Compound & Theory & Remark & Result \\
\hline
a-Si$_{16}$As$_{30}$Sb$_{11}$Se$_{43}$ & a learned potential & - & density 4.057 g/cm^3; number density 32.87 atoms/nm³; mean number of nearest neighbours per atom 2.762 \\
a-Ge$_{10}$Te$_{58}$Se$_{22}$S$_{10}$ & r2SCAN with HSE06's shift & a learned potential made the glass; this method failed a lab check: Tauc gap, between like materials & calculated Tauc gap 0.779 eV \\
amorphous 51HfO$_2$·40BaO·9TiO$_2$ & r²SCAN & a learned potential made the glass & dielectric constant κ (static) 15.7 \\
a-Ge$_6$Sb$_{31}$Se$_{63}$ & r2SCAN with HSE06's shift & a learned potential made the glass & n (λ = 1550 nm) 3.067 \\